1. Ti5Si3 contact on AlP(001): r²SCAN with HSE06 band edges (remark: this method failed a lab check: a barrier's change between two contacts on one III–V crystal; this method failed a lab check: a barrier's change between two nitrides or other such compounds on Si or Ge) electron injection barrier 0.55 eV, hole injection barrier 1.71 eV
2. P-6m2 MoP(10-11) on Cmce LaOS(111): r²SCAN+rVV10 with HSE06 band edges (remark: this method failed a lab check: a barrier's change between two metals on one substrate) electron injection barrier 2.13 eV, hole injection barrier 0.38 eV
3. K contact on AlGaSb2(001): r²SCAN with HSE06 band edges (remark: this method failed a lab check: a barrier's change between two contacts on one III–V crystal; this method failed a lab check: a barrier's change between two nitrides or other such compounds on Si or Ge) electron injection barrier 0.15 eV, hole injection barrier 0.69 eV
4. PtGe contact on Si(110): r²SCAN with HSE06 band edges electron injection barrier 0.72 eV, hole injection barrier 0.40 eV
5. PtGe on 4H-SiC(000-1): r²SCAN with HSE06 band edges (remark: this method failed its lab check) electron injection barrier 1.02 eV, hole injection barrier 2.12 eV
6. ReO3 contact on diamond(100): r²SCAN with HSE06 band edges (remark: this method failed its lab check) electron injection barrier 3.73 eV, hole injection barrier 1.57 eV
7. amorphous Si0.6Ca0.4O1.6 on GaN: r²SCAN with hybrid band edges (remark: a learned potential made the glass; this method failed a lab check: barrier for electrons) conduction band offset (CBO, Si0.6Ca0.4O1.6 relative to GaN) 3.288 eV
8. Pd2Ga contact on 3C-SiC(100): r²SCAN with HSE06 band edges (remark: this method failed its lab check) electron injection barrier 0.79 eV, hole injection barrier 1.43 eV
9. orthorhombic ZrPtGe(100) on cubic ZnSe(100): r²SCAN+rVV10 with HSE06 band edges (remark: this method failed a lab check: a barrier's change between two metals on one substrate) electron injection barrier 0.42 eV, hole injection barrier 1.92 eV
10. Ti-ended CaTiO3(010) with a Fe(110) overlayer: r²SCAN+rVV10 with HSE06 band edges electron injection barrier 0.52 eV
11. tetragonal TiAl(110) on cubic RuS2(100): r²SCAN+rVV10 with HSE06 band edges (remark: this method failed a lab check: a barrier's change between two metals on one substrate) electron injection barrier 0.17 eV, hole injection barrier 1.58 eV
12. hexagonal Zr(10-11) on orthorhombic BaMgF4(010): r²SCAN+rVV10 with HSE06 band edges (remark: this method failed a lab check: a barrier's change between two metals on one substrate) electron injection barrier 1.70 eV, hole injection barrier 7.76 eV
13. hexagonal Dy(10-10) on rhombohedral CuAlO2(01-12): r²SCAN+rVV10 with HSE06 band edges (remark: this method failed a lab check: a barrier's change between two metals on one substrate; 4f levels left out) electron injection barrier 1.11 eV, hole injection barrier 2.39 eV
14. Ba0.7Sc0.3O1.15 on a GaAs substrate: r²SCAN with hybrid band edges (remark: a learned potential made the glass; this method failed its lab check) conduction band offset (CBO, Ba0.7Sc0.3O1.15 relative to GaAs) 1.27 eV, valence band offset (VBO, barrier for holes) 1.96 eV
15. α-FeSi2 contact on GaSb(100): r²SCAN with HSE06 band edges (remark: this method failed a lab check: a barrier's change between two contacts on one III–V crystal; this method failed a lab check: a barrier's change between two nitrides or other such compounds on Si or Ge) electron injection barrier 0.37 eV, hole injection barrier 0.16 eV
16. cubic TiN(100) on tetragonal PbTiO3(210): r²SCAN+rVV10 with HSE06 band edges (remark: this method failed a lab check: a barrier's change between two metals on one substrate) electron injection barrier 0.28 eV, hole injection barrier 2.57 eV
17. Sr contact on Ga2AsP(001): r²SCAN with HSE06 band edges (remark: this method failed a lab check: a barrier's change between two contacts on one III–V crystal; this method failed a lab check: a barrier's change between two nitrides or other such compounds on Si or Ge) electron injection barrier 0.76 eV, hole injection barrier 1.05 eV
18. Ta2AlC contact on AlN(000-1): r²SCAN with HSE06 band edges (remark: this method failed its lab check) electron injection barrier 2.77 eV, hole injection barrier 2.84 eV
19. rhombohedral perovskite LaCuO3(01-12) on hexagonal MoSe2(0001): r²SCAN+rVV10 with HSE06 band edges (remark: this method failed a lab check: a barrier's change between two metals on one substrate) electron injection barrier 0.63 eV, hole injection barrier 0.77 eV
20. C49 ZrSi2(001) on trigonal MgBe2N2(10-11): r²SCAN+rVV10 with HSE06 band edges (remark: this method failed a lab check: a barrier's change between two metals on one substrate) electron injection barrier 4.14 eV, hole injection barrier 1.29 eV
21. cubic Laves phase ScNi2(111) on cubic CdSe(110): r²SCAN+rVV10 with HSE06 band edges (remark: this method failed a lab check: a barrier's change between two metals on one substrate) electron injection barrier -0.40 eV, hole injection barrier 1.79 eV
22. P-3m1 Sb2Te(0001) on F-43m AlP(110): r²SCAN+rVV10 with HSE06 band edges (remark: this method failed a lab check: a barrier's change between two metals on one substrate) electron injection barrier 0.97 eV, hole injection barrier 1.29 eV
23. TaGe2 contact on 4H-SiC(0001): r²SCAN with HSE06 band edges (remark: this method failed its lab check) electron injection barrier 1.35 eV, hole injection barrier 1.79 eV
24. KCl(110) with a RuAl(110) overlayer: r²SCAN+rVV10 with HSE06 band edges electron injection barrier 2.40 eV